| compound | case | method | remark | result |
|---|---|---|---|---|
| Si(100)-(2×1), with one Cl on each dimer atom | etch step (*O)(*Si)(*SiCl)SiCl + HCl(g) → (*Si)(*SiCl)SiCl2···*OH (HCl adding across the Si-O back bond; O inserted in one of its back bonds), 1.18 nm² cell | rev-vdW-DF2//r2SCAN+rVV10 | r2SCAN+rVV10 missed its lab check on barriers | activation energy Ea with respect to the adsorbed reactant state 1.12 eV; transition-state energy relative to the separated reactants 0.97 eV; energy barrier for the reverse reaction 0.04 eV; overall activation energy (maximum energy increase from any state to any subsequent state) 1.12 eV |
| amorphous Al2O3 with 7.2 OH/nm² | reaction C5H10F3OSi* + H* → C5H11F3OSi at a full inhibitor layer of (dimethylamino)dimethyl(3,3,3-trifluoropropyl)silane (bound by SiMe2(C2H4CF3)(NMe2) + H* → SiC5H10F3* + C2H7N; 1.8 per nm²), 1.11 nm² cell | r2SCAN+rVV10 | this method missed its lab check on layers' densities and losses; one patch of a glass that a learned potential made; the slab has a lower form | activation energy 1.31 eV; ΔE_rxn (adsorbed products) 1.27 eV; overall reaction energy to the desorbed, non-interacting products 2.58 eV; reaction energy for desorption of the gaseous product 1.30 eV |
| amorphous SiO2 with 4.1 OH per nm² | etch step (*O)2SiF2 + H2O(g) + H2O(g) → (*O)SiF2(OH) + *OH + H2O(g) (H2O breaking the Si-O back bond, with a second H2O as the proton's relay; once the site has reacted with 1 HF), at the Si that starts bonded to F at 1.57, F at 1.58, O at 1.60 and O at 1.61 Å, whose 1.61 Å bond breaks, 1.45 nm² cell | HSE06-D3(BJ)//r2SCAN+rVV10 | r2SCAN+rVV10 missed its lab check on barriers; one patch of a glass that a learned potential made; one site of one small amorphous model; the surface is metastable, as it has a lower form | activation energy Ea with respect to the adsorbed reactant state 0.98 eV; transition-state energy relative to the separated reactants -0.40 eV; overall Ea (max. rise from any state to a later one, incl. desorption) 0.98 eV |
| hydroxylated monoclinic HfO2(-111), with 2.3 terminal OH and 2.3 bridging OH per nm² | reaction O-H* + SiMe2(NMe2)2 → O-SiMe2(NMe2)* + HNMe2 (first ligand exchange), 1.31 nm² cell | rev-vdW-DF2//r2SCAN+rVV10 | r2SCAN+rVV10 missed its lab check on barriers; a higher saddle may lie on the way; a lower path may exist; the barrier may be largely the molecule's release from another site | energy barrier measured from the adsorbed state 0.88 eV; transition-state energy relative to the separated reactants -0.22 eV; effective energy barrier including the desorption step (largest climb from any state to any later state) 0.88 eV |
| amorphous Si3N4 with 4.3 NH2 and 4.3 NH per nm² | reaction N-H* + SiH3(NiPr2) → N-SiH2(NiPr2)* + H2 (SiH3(NiPr2) = (diisopropylamino)silane), 1.16 nm² cell | HSE06-D3(BJ)//r2SCAN+rVV10 | r2SCAN+rVV10 missed its lab check on barriers; a lower path may exist; its edge-sharing tetrahedra may be unusually reactive; one patch of a glass that a learned potential made; the slab has a lower form | reaction barrier from the adsorbed state 1.33 eV; transition-state energy relative to the separated reactants 0.52 eV |
| clean TiN (100) facet | reaction AcOH → OAc* + H* (by O-H scission, with the H going to the surface's N; AcOH = acetic acid), 1.16 nm² cell | RPBE//r2SCAN+rVV10 | r2SCAN+rVV10 missed its lab check on barriers; its electronic state is in doubt; the saddle may be that of another motion | reaction barrier from the adsorbed state 0.05 eV; transition-state energy relative to the separated reactants -0.31 eV; largest local barrier along the path, from an on-path minimum 0.29 eV |
| 2×1-reconstructed Si0.5Ge0.5(100) surface, one H per dimer atom | etch step (*Ge)2(*SiH)GeH + HF(g) → (*Ge)2GeHF + *SiH2 (HF breaking the Ge-Si dimer bond), 1.22 nm² cell | r2SCAN+rVV10 | this method missed its lab check on barriers; one random arrangement of the alloy | energy barrier from the adsorbed state 1.52 eV; transition-state energy relative to the separated reactants 1.35 eV; energy barrier for the back reaction 1.85 eV; overall energy barrier (largest energy rise from any state to any later state) 1.52 eV |
| Si(001)-(2×1), otherwise clean, 1 subsurface C atom under the site | reaction SiH2Cl* → SiH2* + Cl* (decomposition of an adsorbed fragment; the group's Cl moves to a surface Si atom that is two bonds from its site, and its Si atom bonds to a surface Si atom that is two bonds from its site) at the two atoms of one dimer (Si-SiH2Cl and Si-Cl), 2.36 nm² cell | RPBE//r2SCAN+rVV10 | r2SCAN+rVV10 missed its lab check on barriers; a state with two lone dangling bonds may have a lower, spin-polarized form; other bonds change too | activation barrier 0.94 eV; activation energy for the back reaction 0.73 eV |
| H-terminated Ge(001)-(2×1) under +1.5% biaxial strain | reaction H* + H* → H2(g) (recombinative desorption) at neighbouring atoms of two dimers in one row (Ge-H and Ge-H), 2.64 nm² cell | RPBE//r2SCAN+rVV10 | r2SCAN+rVV10 missed its lab check on barriers | activation barrier 1.44 eV; Ea,rev (from adsorbed products) 0.16 eV |